First-principles data

r²SCAN+rVV10 run on Y₃C₂ in P-3m1, trigonal finished: share of sunlight that a flat surface absorbs = 62 %, plasmonic quality −ε1/ε2 at 633 nm = 0.00, reflectance at 633 nm = 38 %, transmittance of daylight through a film 10 nm thick = 37 %, contrast of the reflectance between polarisations at 633 nm = 6 points, mean ε2 of the transitions between bands from 800 to 2500 nm = 8.4
r2SCAN run on Y₂PtAg in Pmc2₁, orthorhombic finished: share of sunlight that a flat surface absorbs = 41 %, plasmonic quality −ε1/ε2 at 633 nm = 0.37, reflectance at 633 nm = 54 %, transmittance of daylight through a film 10 nm thick = 39 %
r2SCAN run on LiCu₂Al in Fm-3m, cubic finished: share of sunlight that a flat surface absorbs = 20 %, plasmonic quality −ε1/ε2 at 633 nm = 3.22, reflectance at 633 nm = 85 %, transmittance of daylight through a film 10 nm thick = 56 %, contrast of the reflectance between polarisations at 633 nm = 0 points, mean ε2 of the transitions between bands from 800 to 2500 nm = 13.0
r2SCAN run on ZrAl3-type Pd₃In in I4/mmm, tetragonal finished: share of sunlight that a flat surface absorbs = 34 %, plasmonic quality −ε1/ε2 at 532 nm = 0.62, reflectance at 532 nm = 64 %, transmittance of daylight through a film 10 nm thick = 23 %, contrast of the reflectance between polarisations at 532 nm = 2 points
r²SCAN+rVV10 run on MgPt₂ZnSn₂ in P-4m2, tetragonal finished: share of sunlight that a flat surface absorbs = 23 %
r²SCAN+rVV10 run on TlPbTe₂Cl₂ in P-1, triclinic finished: share of sunlight that a flat surface absorbs = 44 %, plasmonic quality −ε1/ε2 at 1550 nm = 3.98, reflectance at 1550 nm = 70 %, contrast of the reflectance between polarisations at 1550 nm = 74 points
r2SCAN run on Sc2Sb in P4/nmm finished: share of sunlight that a flat surface absorbs = 55 %, plasmonic quality −ε1/ε2 at 555 nm = 0.00, reflectance at 555 nm = 33 %, transmittance of daylight through a film 10 nm thick = 43 %, contrast of the reflectance between polarisations at 555 nm = 7 points, ratio of the second-greatest to the greatest of the three principal plasma energies = 1
r²SCAN+rVV10 run on Ta2Si2C3P2 in P-3m1 finished: share of sunlight that a flat surface absorbs = 57 %, plasmonic quality −ε1/ε2 at 633 nm = 0.00, reflectance at 633 nm = 43 %
r2SCAN run on PdSb2 in Pnnm finished: share of sunlight that a flat surface absorbs = 40 %, plasmonic quality −ε1/ε2 at 555 nm = 0.00, reflectance at 555 nm = 60 %, transmittance of daylight through a film 10 nm thick = 13 %, contrast of the reflectance between polarisations at 555 nm = 1 points
r2SCAN run on CaZnAl in Pnma finished: share of sunlight that a flat surface absorbs = 39 %, plasmonic quality −ε1/ε2 at 250 nm = 0.60, reflectance at 250 nm = 48 %, transmittance of daylight through a film 10 nm thick = 20 %, contrast of the reflectance between polarisations at 250 nm = 14 points
r2SCAN run on ReTcP in Pnma finished: share of sunlight that a flat surface absorbs = 45 %, plasmonic quality −ε1/ε2 at 633 nm = 0.00, reflectance at 633 nm = 57 %, transmittance of daylight through a film 10 nm thick = 16 %, contrast of the reflectance between polarisations at 633 nm = 1 points
r2SCAN run on Pd₂Ga₃ in P-3m1, trigonal finished: share of sunlight that a flat surface absorbs = 41 %, plasmonic quality −ε1/ε2 at 633 nm = 0.00, reflectance at 633 nm = 55 %, transmittance of daylight through a film 10 nm thick = 20 %, contrast of the reflectance between polarisations at 633 nm = 6 points, mean ε2 of the transitions between bands from 800 to 2500 nm = 19.8
r2SCAN run on Sc₂PdPt in Amm2, orthorhombic finished: share of sunlight that a flat surface absorbs = 44 %, plasmonic quality −ε1/ε2 at 633 nm = 0.10, reflectance at 633 nm = 53 %, transmittance of daylight through a film 10 nm thick = 29 %, contrast of the reflectance between polarisations at 633 nm = 20 points, ratio of the second-greatest to the greatest of the three principal plasma energies = 0.95
r²SCAN+rVV10 run on Nb₂Se in P4/nmm, tetragonal finished: share of sunlight that a flat surface absorbs = 44 %, plasmonic quality −ε1/ε2 at 633 nm = 0.00, reflectance at 633 nm = 52 %
r2SCAN run on MgPd2Sn in Cmcm finished: share of sunlight that a flat surface absorbs = 35 %, plasmonic quality −ε1/ε2 at 633 nm = 0.43, reflectance at 633 nm = 60 %, transmittance of daylight through a film 10 nm thick = 30 %, contrast of the reflectance between polarisations at 633 nm = 9 points, ratio of the second-greatest to the greatest of the three principal plasma energies = 0.99
r2SCAN run on Na₂Ag₂Sn in R-3m, rhombohedral finished: share of sunlight that a flat surface absorbs = 38 %, plasmonic quality −ε1/ε2 at 633 nm = 0.86, reflectance at 633 nm = 65 %, transmittance of daylight through a film 10 nm thick = 44 %, contrast of the reflectance between polarisations at 633 nm = 29 points, ratio of the second-greatest to the greatest of the three principal plasma energies = 1
r²SCAN+rVV10 run on BaMgGeH in P4/nmm, tetragonal finished: share of sunlight that a flat surface absorbs = 65 %, plasmonic quality −ε1/ε2 at 633 nm = 0.00, reflectance at 633 nm = 23 %
r2SCAN run on PdTl2 in Fm-3m finished: share of sunlight that a flat surface absorbs = 24 %, plasmonic quality −ε1/ε2 at 633 nm = 1.58, reflectance at 633 nm = 80 %, transmittance of daylight through a film 10 nm thick = 33 %
r2SCAN run on ThCuSi in P6₃/mmc, hexagonal finished: share of sunlight that a flat surface absorbs = 49 %, plasmonic quality −ε1/ε2 at 633 nm = 0.00, reflectance at 633 nm = 53 %, contrast of the reflectance between polarisations at 633 nm = 5 points, ratio of the second-greatest to the greatest of the three principal plasma energies = 1
r2SCAN run on Nb₃Mo₂ in I4/mmm, tetragonal finished: share of sunlight that a flat surface absorbs = 32 %, plasmonic quality −ε1/ε2 at 633 nm = 0.12, reflectance at 633 nm = 61 %, share of daylight that a film 10 nm thick passes = 16 %
r2SCAN run on Na₃Hg₅Sb in P6₃/mcm, hexagonal finished: share of sunlight that a flat surface absorbs = 36 %, plasmonic quality −ε1/ε2 at 300 nm = 0.54, reflectance at 300 nm = 49 %, transmittance of daylight through a film 10 nm thick = 27 %, contrast of the reflectance between polarisations at 300 nm = 4 points, ratio of the second-greatest to the greatest of the three principal plasma energies = 0.49
r2SCAN run on ThSi2-type yttrium disilicide finished: share of sunlight that a flat surface absorbs = 32 %, plasmonic quality −ε1/ε2 at 633 nm = 0.57, reflectance at 633 nm = 66 %, contrast of the reflectance between polarisations at 633 nm = 14 points, ratio of the second-greatest to the greatest of the three principal plasma energies = 0.82
r2SCAN run on AcSbTe₂ in Amm2, orthorhombic finished: share of sunlight that a flat surface absorbs = 42 %, plasmonic quality −ε1/ε2 at 633 nm = 1.37, reflectance at 633 nm = 64 %, transmittance of daylight through a film 10 nm thick = 74 %
r2SCAN run on C15 YNi₂ finished: share of sunlight that a flat surface absorbs = 37 %, plasmonic quality −ε1/ε2 at 633 nm = 0.24, reflectance at 633 nm = 64 %, transmittance of daylight through a film 10 nm thick = 20 %, contrast of the reflectance between polarisations at 633 nm = 0 points, mean ε2 of the transitions between bands from 800 to 2500 nm = 52.6